DFT results

With DD-PBE0 on HSE06 geometries, we obtain for a N interstitial defect (Nᵢ) in α-quartz SiO₂ in P3₂21 (charge -2, spin 1/2, about C1 symmetry, nucleus: O with 2 Si at 1.60 Å, 2.87 Å from the atom with the most spin) (remark: this charge is never the stable one) an isotropic hyperfine interaction with the oxygen-17 nucleus of -3.40 MHz, an anisotropic part b of the ¹⁷O hyperfine interaction (A∥ = a_iso + 2b) of -1.24 MHz, a ¹⁷O nuclear quadrupole coupling e²Qq/h of -5.83 MHz and a Voronoi spin population of the atom of 0.007 electrons.
Calculations on substitutional La on the Al site (La_Al) in sapphire (Al₂O₃) (charge +1, spin 1/2, about C1 symmetry, nucleus: O with 4 Al at 1.88 to 2.22 Å and 1 O at 2.08 Å, with the most spin) with r²SCAN on HSE06 geometries (remark: in a test radical the isotropic part was over 25% off the all-electron value) yield an isotropic hyperfine interaction with the oxygen-17 nucleus of -75.8 MHz and an anisotropic part b of the ¹⁷O hyperfine interaction (A∥ = a_iso + 2b) of -72.2 MHz.
Calculations on a vacant Zn site (Va_Zn) in InGaZnO₄ in P2/m (Ga and Zn ordered in rows, charge +1, spin 1/2, about C1 symmetry, nucleus: O with 1 O at 1.32 Å and 1 In at 2.37 Å, part of the defect and with the most spin) with DD-PBE0 on HSE06 geometries (remark: the state is in doubt) yield an isotropic hyperfine interaction with the oxygen-17 nucleus of -54.1 MHz, an anisotropic part b of the ¹⁷O hyperfine interaction (A∥ = a_iso + 2b) of -99.5 MHz, a ¹⁷O nuclear quadrupole coupling e²Qq/h of 18.2 MHz and a Voronoi spin population of the atom of 0.579 electrons.
With HSE, we obtain for a B interstitial defect (Bᵢ) in m-HfO₂ (charge +2, spin 1/2, about C1 symmetry, nucleus: O with 4 Hf at 2.11 to 2.26 Å, 3.01 Å from the atom with the most spin) (remark: this charge is never the stable one) an isotropic hyperfine interaction with the oxygen-17 nucleus of -16.1 MHz, an anisotropic part b of the ¹⁷O hyperfine interaction (A∥ = a_iso + 2b) of -6.68 MHz, a ¹⁷O nuclear quadrupole coupling e²Qq/h of 0.49 MHz, a η_EFG of 0.73, a Voronoi spin population of the atom of 0.054 electrons and a local s-channel spin population (PAW-sphere projection) of 0.002 electrons.
Calculations on substitutional C on the O site (C_O) in monoclinic ZrO₂ in P2₁/c (charge +1, spin 1/2, on the O site with 3 Zr at a mean 2.09 Å, about C1 symmetry, nucleus: O with 4 Zr at 2.16 to 2.29 Å, 2.65 Å from the atom with the most spin) with DD-PBE0 on HSE06 geometries (remark: this charge is never the stable one) yield an isotropic hyperfine interaction with the oxygen-17 nucleus of -9.66 MHz, an anisotropic part b of the ¹⁷O hyperfine interaction (A∥ = a_iso + 2b) of -4.45 MHz, a ¹⁷O nuclear quadrupole coupling e²Qq/h of -1.00 MHz and a Voronoi spin population of the atom of 0.027 electrons.
With r²SCAN on HSE06 geometries, we obtain for substitutional Cu on the In site (Cu_In) in bixbyite In₂O₃ (charge +1, spin 3/2, on the In site with 6 O at a mean 2.18 Å, about C1 symmetry, nucleus: O with 1 Cu at 2.02 Å and 2 In at 2.26 to 2.37 Å, 2.02 Å from the atom with the most spin) (remark: the ground state is unsure; in a test radical the isotropic part was over 25% off the all-electron value) an isotropic hyperfine interaction with the oxygen-17 nucleus of -40.8 MHz and an anisotropic part b of the ¹⁷O hyperfine interaction (A∥ = a_iso + 2b) of -28.8 MHz.
With DD-PBE0 on HSE06 geometries, we obtain for a N interstitial defect (Nᵢ) in ordered Hf₀.₅Zr₀.₅O₂ in Pc (polar orthorhombic phase, Hf and Zr in alternate (001) planes, charge -2, spin 1/2, about C1 symmetry, nucleus: O with 2 Zr at 2.03 to 2.61 Å and 2 Hf at 2.08 to 2.15 Å, 2.55 Å from the atom with the most spin) (remark: this charge is never the stable one) an isotropic hyperfine interaction with the oxygen-17 nucleus of -11.3 MHz, an anisotropic part b of the ¹⁷O hyperfine interaction (A∥ = a_iso + 2b) of -4.07 MHz and a Voronoi spin population of the atom of 0.024 electrons.
With DD-PBE0 on HSE06 geometries, we obtain for a H–N defect pair (Hᵢ–N_O) in beta-Ga₂O₃ (charge +1, spin 1/2, on the O site with 3 Ga at a mean 1.87 Å, about C1 symmetry, nucleus: O with 3 Ga at 1.84 to 1.96 Å, 2.68 Å from the atom with the most spin) (remark: this charge is never the stable one) an isotropic hyperfine interaction with the oxygen-17 nucleus of -20.7 MHz, an anisotropic part b of the ¹⁷O hyperfine interaction (A∥ = a_iso + 2b) of -8.90 MHz, a ¹⁷O nuclear quadrupole coupling e²Qq/h of 5.70 MHz and a Voronoi spin population of the atom of 0.050 electrons.